At the r²SCAN+rVV10 level, the reaction O-SiH(NMe2)2* → O-SiH(NMeCH2)* + HNMe2 (hydrogen transfer between ligands; following O-H* + SiH(NMe2)3 → O-SiH(NMe2)2* + HNMe2; the grafted Si is bonded to one O of the surface) on hydroxylated (101) surface of α-cristobalite SiO2, 4.9 OH nm⁻², all single silanols (1.63 nm² cell) shows a q_B(reacting Si, TS) of 3.12 e, a q_B(reacting C, TS) of -0.15 e, a q_B(reacting H, TS) of 0.43 e and a q_B(reacting N, TS) of -1.41 e.
According to r²SCAN+rVV10, the reaction Mo(CO)6 → MoC6O6(NH2)* (in which the surface's Si-N bond parts, with what it took from the surface in brackets) at a full inhibitor layer of hexafluoroacetylacetone (enol) (bound by Hhfac + NH2* → C5HO2F6* + NH3; 1.7 per nm²), less one molecule per cell, on amorphous Si3N4 with 4.3 NH2 and 4.3 NH per nm² (1.16 nm² cell) (remark: one patch of a glass that a learned potential made; the slab has a lower form) has a QTAIM charge of the reacting Si atom at the transition state of 3.13 e, a QTAIM charge of the reacting N atom at the transition state of -1.30 e, a QTAIM charge of the reacting C atom at the transition state of 0.93 e and a QTAIM charge of the reacting O atom at the transition state of -1.27 e.